DFT results

GST-124 (#166), +0.5% (10-10) biaxial strain by GGA-PBEsol → mean atomic volume 29.0 Å^3/atom